Crystal & Symmetry & Theory & Average on-site IFC (Na) [N/m] & Average on-site IFC (Si) [N/m] & Average on-site IFC (O) [N/m] \\
\hline
disodium metasilicate & Cmc2_1 & DFT-r2SCAN & 65 & 743 & 301 \\